Computed values

compound & symmetry & case & method & remark & result \\
\hline
hafnium iron germanide HfFeGe & I4/mmm & (100) surface, 7.5 Å thick film & PBEsol & - & surface energy 2.3 J/m² \\
AgAl₆ intermetallic & I4/mmm & (101) surface, 8.6 Å thick film & r2SCAN & - & surface energy 1.1 J/m² \\
TiAuAl intermetallic & P6̄m2 & - & PBEsol+DMFT & - & largest persistent d-electron local moment in the paramagnet 0.374 μ_B; largest instantaneous d-shell magnetic moment 1.694 μ_B; effective mass enhancement 1.321 \\
Mg2Ge & P4/nmm & Cd substituting for Mg (12-fold site), 1 in 16 & SOGGA11 & - & density of states within about 0.4 eV of the Fermi energy 0.222 states/eV per atom \\
Sb₂AsS₂ & C2/m & Mn substituting for Sb (3-fold site), on 1 of 12 sublattice sites & SevenNet-l3i5+D3(BJ) (machine-learned potential) & - & substitution energy 0.3 eV \\
strontium yttrium oxide Sr₂YO₃ & C2/m & - & PBEsol & - & density of states within about 0.4 eV of the Fermi energy 0.227 states/eV per atom \\
BaScAsO5 & C2/c & neutral As vacancy, 32-atom cell & N12 & - & calculated maximum gap around the Fermi energy 3.097 eV; calculated HOMO-LUMO energy gap ΔEHL 0.204 eV \\
strontium lead tin oxide Sr₂PbSnO₆ & P2₁/c & - & PBEsol+D3(BJ) & - & calculated band gap Eg 1.3 eV \\
Ti₃Ta₂NbGeSi₂ & Amm2 & - & r2SCAN & - & mass density 8.425 g/cm3; mean NN distance 2.585 Å; unit-cell edge length a 3.549 Å; unit-cell edge length b 11.85 Å; lattice constant c 6.817 Å; average distance d_avg from Nb to the 11 nearest atoms 2.877 Å \\
MoRh₂Co intermetallic & I4/mmm & - & PBEsol & - & net spin moment 0.4 μ_B/atom \\
chalcopyrite cadmium germanium diarsenide & - & - & PET-MAD-S 1.6 (machine-learned potential) & - & V/N 25 A^3/atom \\
AuIn2 & Fm-3m & - & MS-B86bl & doubtful & density of states within about 0.4 eV of the Fermi energy 0.308 states/eV per atom \\